Calculated properties

r2SCAN predicts that a L12 VCo3(111) slab (top layer VCo3, then VCo3) has a scalar surface stress ½ Tr f (positive if tensile) of 1.0 N/m.
HSE06 predicts that an AuSiP(11-20) slab (#160) (top layer AuSiP, then AuSiP, from the bulk band edges) has an electron affinity of 4.72 eV.
r2SCAN with HSE06 band edges gives antisite Al on the S sublattice in olivine-type magnesium thioaluminate (4c site (0.07, 0.25, 0.77), most favorable growth conditions for this defect) (remark: further charges may be stable) an E_form (E_F at midgap) of 3.01 eV.
r2SCAN gives a dilute Al solute in Sc3In (Pm-3m) (remark: it replaces In) a heat of solution ΔH_sol at the solubility limit of 0.16 eV and a volume difference relative to the pure host of -4.9 Å³ per solute atom.
r2SCAN gives ScHfCoIr (#216) a magnitude of m_s(Co) with SOC of 1.51 μB, a magnitude of m_s(Ir) with SOC of 0.17 μB and a total spin magnetic moment with spin-orbit coupling of 1.04 μB per formula unit.
HSE06 predicts that a ZnMnS2(10-10) slab (#156) (top layer ZnS, then MnS, from the bulk band edges) has an electron affinity of 3.46 eV.
r2SCAN+rVV10 predicts that a HgGa2Se2(0001) slab (#166) (top layer a half layer of Hg, then Se, from the bulk band edges) has an electron affinity of 4.11 eV.
r2SCAN gives the dilute limit of P doping in ScGe2 (scandium digermanide) (#63) (remark: it replaces Ge) a heat of solution ΔH_sol at the solubility limit of 0.84 eV and a volume difference relative to the pure host of -5.0 Å³ per solute atom.
r2SCAN predicts that a TbMoO4F(001) slab (#14) (top layer O, then F (out of OF), O (out of OF) and Mo, from the bulk band edges) (remark: 4f levels left out) has an electron affinity of 4.85 eV.
r2SCAN gives a random solid solution of YMgAl0.476In0.524 (#189) a volume per atom of 24.6 A^3/atom.
r2SCAN gives the (20-1) facet of Cs2U2O7 (cesium diuranate) (#12) (top layer O, then O and U) a surface relaxation Δz of the outer O atoms (relative to the slab center, outward positive) of -0.12 Å.
r2SCAN+rVV10 gives SiTe (Cmc21) a theoretical E_g (monolayer) of 0.74 eV and a theoretical monolayer band gap with spin-orbit coupling of 0.74 eV.